a-InGaZnO$_{4}$ (low density, 5.53 g/cc), O atom (bonded to 1 In and 3 Zn; 3.34 Å from the defect) at an O vacancy (charge +2; the missing O was bonded to 2 In and 1 Zn; nearest metals In at 2.2 Å, In at 2.4 Å, Zn at 2.6 Å, Zn at 3.7 Å and Zn at 3.7 Å) by r2SCAN meta-GGA (remark: not checked against measurements; a learned potential made the glass; without the cell's charged background, about 0.2 eV higher per unit of positive charge; with the core hole its sign may differ) => initial-state O 1s binding-energy shift (relative to its element's mean in the defect-free film) 0.23 eV, initial-state O 1s binding-energy shift (relative to the same atom without the defect) 0.11 eV